DFT results

| formula | symmetry | functional | remark | total magnetic moment per atom [Bohr magnetons per atom] | observed |
|---|---|---|---|---|---|
| Hf7GeC16N32 | C2, monoclinic | r²SCANh | - | 0.0 | - |
| AlPt2Sr2 | C2/c, monoclinic | r2SCAN | - | 0.0 | - |
| C15 Fe2Lu | Fd-3m, cubic | r2SCAN | - | 1.2 | saturation moment per atom 0.99 μB (C15) |
| AlIn26P27 | F-43m, cubic | r²SCAN+rVV10 | - | 0.0 | - |
| Ga11ZnTi4 | P4mm, tetragonal | r2SCAN | - | 0.0 | - |
| Nb24GaLa7O72 | Cm, monoclinic | r2SCAN | - | 0.0 | - |
| Nd5Te7 | C2/m | r²SCAN+rVV10 | 4f moments left out | 0.0 | - |
| praseodymium gallium garnet (Ga5Pr3O12) | - | r2SCAN | 4f moments left out | 0.0 | - |
| In4Se3 (tetraindium triselenide) | Pnnm, orthorhombic | HSEsol | - | 0.0 | - |
| CuRbTe3 | P-1, triclinic | r²SCAN+rVV10 | - | 0.0 | - |
| Sn4Y12SiS28 | P1, triclinic | r²SCAN+rVV10 | - | 0.0 | - |
| GaCo5Mn4 | P4/mmm, tetragonal | r²SCAN+rVV10 | - | 0.0 | - |
| Au8Sc7RhS16 | R-3m | r²SCANh | - | 0.0 | - |
| VAl5 | P6322 | r2SCAN | - | 0.0 | - |
| Mg2Rb3Cl7 | I4/mmm, tetragonal | r²SCAN+rVV10 | - | 0.0 | - |
| Zr2CoCuSn2 | I-42d | r²SCAN+rVV10 | - | 0.0 | - |